Simulation summary

HgTe (110) (F-43m, No. 216), thickness t = 6.9 Å by DFT-PBE → theoretical band gap 0.81 eV [observed: bulk HgTe (F-43m): band gap 0.0 eV (300 K)]
AuAlGa (110) (F-43m, No. 216), thickness t = 10.6 Å by DFT-PBEsol → theoretical band gap 0.00 eV